Calculated properties

* B2 MnNi (space group Pm-3m), +4.5% [001]/[110] shear strain: DFT (PBEsol) mean density of states in a window of roughly ±0.2 eV centred on E$_{F}$ 0.767 states/eV per atom, spin polarization near the Fermi level -64.81 %, max. atomic spin moment m$_{s}$ 3.315 μB, E$_{strained}$ − E$_{unstrained}$ 8.815 meV per atom, shear stress τ 5.365 GPa
* Hf$_{2}$N$_{2}$Zr (space group R-3m), (10-10) plane strained biaxially by -1.2%: DFT (PBE) mean density of states in a window of roughly ±0.2 eV centred on E$_{F}$ 0.367 states/eV per atom, E$_{strained}$ − E$_{unstrained}$ 5.851 meV per atom, mean in-plane normal stress in the tension-positive convention -5.484 GPa